Al(C2H5)2Cp adsorbed on Al-terminated Ni2Al3(10-11) | rev-vdW-DF2 (remark: an adsorbate's ring lies on the surface, and has nearly left its metal; some starts fell apart, so it may be short-lived) | adsorption-induced change in zero-point energy -0.07 eV | q$_{ads}$ (Bader) -1.84 e | ΔWF on adsorption, 1.93 nm² per adsorbate -0.07 eV | wavenumber of the stiffest harmonic adsorbate mode 3097 cm-1